According to HSE06 on r²SCAN geometries, a Ga atom (bonded to 5 O; 3.67 Å from the defect) at an O vacancy holding two H (charge 0; as two H on metals; the missing O was bonded to 1 In and 2 Ga; nearest metals Ga at 2.1 Å, Ga at 2.4 Å, In at 2.5 Å, Ga at 2.9 Å and Ga at 3.3 Å) in amorphous In-Ga-Zn-O (In:Ga:Zn = 1:4:1) (remark: such values missed their lab check; a learned potential made the glass) has a ⁷¹Ga quadrupolar coupling constant C_Q of -13.2 MHz. At the HSE06 on r²SCAN+rVV10 geometries level, sphalerite-type Al0.67Sc0.33N with Y occupying 2.08% of the cation sublattice (zero pressure, one Al31Sc16YN48 SQS) (remark: not checked against measurements) shows an energy difference from the wurtzite phase, E − E_wurtzite of 114.9 meV per formula unit. According to RPBE//rev-vdW-DF2, the Langmuir–Hinshelwood step Al(CH3)2* + MoO2Br2* → Al(CH3)2Br* + MoO2Br* on Mo(111) (remark: this method puts whole depositions too far uphill) has a surface reaction energy ΔE, each adsorbate in its own cell of -0.47 eV. At the HSE06 on r²SCAN+rVV10 geometries level, Zn0.67Mg0.33O in the flat-layer P6_3/mmc-type hexagonal structure (planarity imposed), cation sites 2.08% occupied by Ge and 2.08% vacant for charge neutrality (zero pressure, one Zn30Mg16GeO48 SQS) (remark: this method missed its lab check) shows a computed bandgap (counting any defect levels) of 3.03 eV. At the r2SCAN meta-GGA level, a Zn atom (bonded to 5 O at 1.99 to 2.17 Å) in amorphous In-Ga-Zn-O (In:Ga:Zn = 2:1:2) (melt-quench model no. 3, without defects) (remark: such values missed their lab check; a learned potential made the glass) shows a ⁶⁷Zn NQCC (C_Q) of -9.9 MHz and a quadrupolar asymmetry of 0.50. At the r²SCAN-D4//ωB97X-D3(BJ) level, cleavage of the BeBr–Br bond in gas-phase BeBr2 (remark: not checked against measurements) shows a D_0 of 4.74 eV. At the scalar-relativistic PBE0 level, an isolated pair of neutral Ni and Bi atoms (lowest electronic state found, spin-unrestricted) (remark: unlike r2SCAN's) shows a net unpaired electron count at an internuclear distance of 0.35 Å of 5 and a net unpaired electron count at an internuclear distance of 2 Å of 3. According to PBEsol (partly with r²SCAN force constants) + T-matrix and Boltzmann transport, As on Al's site in zinc-blende AlP [F-43m] (neutral, 1e20 defects/cm³) (remark: the same calculation in r2SCAN missed its lab check; from a small supercell, whose images affect the defect strongly) has a lattice thermal conductivity κL at room temperature in the mass-only approximation for defect scattering of 51.1 W/mK and a κ_lat at room temperature with the defect modeled as a pure force-constant perturbation of 39.1 W/mK. At the DFT (PBEsol) level, fluorine occupying interstitial sites at the (110) twin boundary of MnP-structured NiSi (solute coverage of 1.47 nm⁻²) (remark: not checked against measurements) shows an energy of segregation from the same kind of site in bulk NiSi to the most stable site (negative if bound) of -0.92 eV. At the harmonic transition-state theory on RPBE//rev-vdW-DF2 level, the reaction CH3NH* → CH2NH* + H* on Ru(10-11) shows a 200 °C forward rate constant, log10(k/s⁻¹) of 6.6, a 300 °C forward rate constant, log10(k/s⁻¹) of 7.7, a 400 °C forward rate constant, log10(k/s⁻¹) of 8.4 and a log10 kb (s⁻¹ per site, unit coverages) at 300 °C of 4.7. According to PBE0-D3(BJ)//ωB97X-D3(BJ), the gas-phase dissociative electron attachment e⁻ + GeH3Et → GeH2Et + H⁻ (remark: not checked against measurements) has a thermodynamic threshold energy at 0 K of 2.87 eV. At the r²SCAN ΔSCF on r²SCAN+rVV10 geometries level, a Cl atom (in CH3Cl3Mo; bonded to Mo; one of 3 alike) of the adsorbed product of the step O-MoCl4* + AlMe3 → O-MoMeCl3* + AlMe2Cl (earlier: MoCl5 binds at O-H and loses Cl as HCl) on α-cristobalite SiO2(101) with 4.9 single silanols per nm² (coverage 0.61 per nm²) (remark: not checked against measurements; the product may have lower forms) shows a Cl 2p3/2 core-level shift with respect to H-bound Cl in gaseous HCl of -2.63 eV, an initial-state component of the Cl 2p3/2 binding energy shift with respect to Cl bound to H in gaseous HCl of -0.01 eV and a final-state contribution to the Cl 2p3/2 core-level shift relative to Cl bonded to H in gas-phase HCl of -2.62 eV.